Simulation summary

orthorhombic Ge₅Si (Pbam, orthorhombic) was studied in r²SCAN, where its E_hull (compound itself excluded from the hull) equals 41 meV atom⁻¹.
Within r2SCAN+U, rhombohedral ZnNi₂SeO₆ (R3̄, rhombohedral) is found to have an E_hull (compound itself excluded from the hull) of 109 meV atom⁻¹.
Within r²SCAN, tetragonal CoBe₄ (I4/m, tetragonal) is found to have an E_hull (compound itself excluded from the hull) of 27 meV atom⁻¹ and a density of states at the Fermi level of 0.23 per eV per atom.
Within r²SCAN, tetragonal NbNF (P4/mmm, tetragonal) is found to have an E_hull (compound itself excluded from the hull) of 32 meV atom⁻¹.
tetragonal LaN (I4mm, tetragonal) was studied in r²SCAN, where its E_hull (compound itself excluded from the hull) equals -201 meV atom⁻¹.
TeSeO4 (Pmc21) was studied in r2SCAN+rVV10, where its E_hull (compound itself excluded from the hull) equals 24 meV atom⁻¹.
Within r²SCAN, tetragonal Pb₅MnTi₄O₁₅ (P4, tetragonal) (remark: with spin-orbit coupling) is found to have an E_hull (compound itself excluded from the hull) of 33 meV atom⁻¹.
Within r²SCAN, Nb4MoGaAl2 (I4/mcm) is found to have an E_hull (compound itself excluded from the hull) of 71 meV atom⁻¹, a cohesive energy of 5.47 eV per atom and a density of states at the Fermi level of 0.43 per eV per atom.
Within r2SCAN+rVV10, TaRe5Te8 (P1) (remark: with spin-orbit coupling) is found to have an E_hull (compound itself excluded from the hull) of 38 meV atom⁻¹.
monoclinic Hg₃Cd₅As₄Br₄ (P2/m, monoclinic) was studied in r2SCAN+rVV10, where its E_hull (compound itself excluded from the hull) equals 26 meV atom⁻¹.
HgZn2Be7Te10 (P-4m2) was studied in r2SCAN+rVV10, where its E_hull (compound itself excluded from the hull) equals 25 meV atom⁻¹.
rhombohedral TmTa₅B₁₂ (R3̄m, rhombohedral) was studied in r²SCAN, where its E_hull (compound itself excluded from the hull) equals 45 meV atom⁻¹ and its density of states at the Fermi level equals 0.25 per eV per atom.
Within r²SCAN, Ti4O7 (C2/m) is found to have an E_hull (compound itself excluded from the hull) of 7 meV atom⁻¹.
Within r²SCAN, rhombohedral NaMnSe₂ (R3̄m, rhombohedral) is found to have an E_hull (compound itself excluded from the hull) of -6 meV atom⁻¹ and a density of states at the Fermi level of 0.40 per eV per atom.
tetragonal MgBi₂ (I4₁22, tetragonal) was studied in r2SCAN+rVV10 (remark: with spin-orbit coupling), where its E_hull (compound itself excluded from the hull) equals 75 meV atom⁻¹.
cubic BaSr₇Ac₈Ga₈Ti₈O₄₈ (F4̄3m, cubic) was studied in PBE0, where its E_hull (compound itself excluded from the hull) equals 8 meV atom⁻¹.